compound, case, method, remark, result
an O vacancy with added Cl near the interface of monoclinic HfO2(001) on amorphous SiO2, 0.2 Å into the monoclinic HfO2 from interface 1, HSE06, one site in one model; the defect moves or rebonds away from this site; its depth differs with its charge, "net magnetic moment (spin only) in charge state +1 0.00 μB; shortest bond length of the Cl atom, to Si, charge state +1 2.058 Å; IAO charge of the Cl atom, charge state +1 -0.15 e"
B on C's site with added H near the interface of SiO2 on 4H-SiC(11-20), 2.2 Å into the 4H-SiC from interface 1, HSE06, one site in one model; the passivant doesn't stay bonded at the defect; its depth differs with its charge, net magnetic moment (spin only) in charge state +2 0.00 μB